First-principles data

| Formula | Symmetry | Case | Theory | Remark | Result |
|---|---|---|---|---|---|
| WSSe | - | sheet, +1.5% biaxial strain in its plane | DFT (PBE) | doubtful | ionization energy 5.7 eV |
| Co2NiCu | I4/mmm, #139 | - | DFT (PBE) | - | near-Fermi-level density of states (DOS, window half-width ≈ 0.2 eV) 1.183 states/eV per atom; average Fermi velocity 2.610 10⁵ m/s; near-EF spin polarization -73.24 %; highest spin moment of any atom 1.693 μ_B; polarization-averaged intraband plasma energy 6.096 eV; unscreened plasma energy in the basal plane 6.109 eV |